Computed values

Calculations on Sr2FeTaO6 (P4/mmm) (+3% biaxial (001) strain at constant perpendicular cell length) with PBEsol yield a density of states within about 0.2 eV of the Fermi level of 0.260 states/eV per atom, a spin polarisation near the Fermi level of -42.73 %, a largest spin moment on one atom of 3.316 μB, an energy relative to the unstrained cell of 25.78 meV/atom and a mean in-plane stress, positive in tension of 10.67 GPa.